Calculated properties

InAl₂N₂As in P3m1, No. 156 was studied in PET-OMAD-S (machine-learned potential), where its elastic constant C44 equals 44.88 GPa, its Poisson's ratio (Hill average) equals 0.332, its Vickers hardness (empirical estimate) equals 6.370 GPa, its longitudinal speed of sound in a polycrystal equals 5.926 km/s, its transverse speed of sound in a polycrystal equals 2.973 km/s and its elastic Debye temperature equals 396.0 K.